Calculations on an Ag dopant on an Al site (Ag_{Al}) in GaAlSb₂ (P4̄m2, #115) (an ordered alloy) with DD-RSH-CAM yield a d_min(Ag–Sb), q = -1 of 2.68 Å, an Ag displacement from the ideal lattice site, charge state -1 of 0.01 Å, a d_min(Ag–Sb), q = -2 of 2.68 Å and an Ag displacement from the ideal lattice site, charge state -2 of 0.01 Å.